{"formula": "amorphous InGaO_x (In/Ga = 2/1)", "case": "O atom (bonded to 3 In and 1 Ga; to 2 In and 1 Ga without the defect; 2.87 Å from the defect) at an O vacancy holding one H (charge -1; as H on metal; the missing O was bonded to 2 In and 1 Ga; nearest metals In at 1.6 Å, Ga at 1.8 Å, In at 2.2 Å, In at 3.5 Å and In at 3.5 Å)", "xc": "DFT-r2SCAN", "remark": "not checked against measurements; a learned potential made the glass; it may ionize in a larger cell; metals trap two of the electrons, and in HSE06 such forms are almost never as stable as charge +1; without the cell's charged background, about 0.2 eV higher per unit of positive charge; with the core hole its sign may differ", "initial-state oxygen 1s core-electron binding energy minus its mean value in the film without defects [eV]": 0.16, "initial-state ΔBE(O 1s) vs. the same atom without the defect [eV]": 0.31}
{"formula": "amorphous InZnO_x (In/Zn = 1/5)", "case": "O atom (bonded to 3 Zn; to 4 Zn without the defect; 1.61 Å from the defect) at interstitial H (charge +1; as a hydroxyl; nearest metals Zn at 2.3 Å, Zn at 2.4 Å, Zn at 2.6 Å, Zn at 2.7 Å and Zn at 2.8 Å)", "xc": "DFT-r2SCAN", "remark": "not checked against measurements; a learned potential made the glass; includes a lasting rearrangement of the glass; without the cell's charged background, about 0.2 eV higher per unit of positive charge; with the core hole its sign may differ", "initial-state oxygen 1s core-electron binding energy minus its mean value in the film without defects [eV]": -0.34, "initial-state ΔBE(O 1s) vs. the same atom without the defect [eV]": -0.16}
{"formula": "amorphous In-Zn oxide (In:Zn = 2:1)", "case": "O atom (bonded to 2 In and 2 Zn; 2.52 Å from the defect) at interstitial H (charge -1; as H on metal; nearest metals In at 1.8 Å, In at 2.1 Å, In at 2.4 Å, Zn at 3.0 Å and Zn at 3.1 Å)", "xc": "DFT-r2SCAN", "remark": "not checked against measurements; a learned potential made the glass; usually not the lowest form at this charge; without the cell's charged background, about 0.2 eV higher per unit of positive charge; with the core hole its sign may differ", "initial-state oxygen 1s core-electron binding energy minus its mean value in the film without defects [eV]": -0.13, "initial-state ΔBE(O 1s) vs. the same atom without the defect [eV]": -0.19}
{"formula": "amorphous Ga-Zn oxide (Ga:Zn = 1:5)", "case": "O atom (bonded to 1 Ga and 3 Zn; 3.33 Å from the defect) at interstitial H (charge +1; as a hydroxyl; nearest metals Ga at 2.5 Å, Zn at 2.6 Å, Zn at 2.9 Å, Zn at 2.9 Å and Zn at 3.0 Å)", "xc": "DFT-r2SCAN", "remark": "not checked against measurements; a learned potential made the glass; without the cell's charged background, about 0.2 eV higher per unit of positive charge; with the core hole its sign may differ", "initial-state oxygen 1s core-electron binding energy minus its mean value in the film without defects [eV]": 0.36, "initial-state ΔBE(O 1s) vs. the same atom without the defect [eV]": -0.06}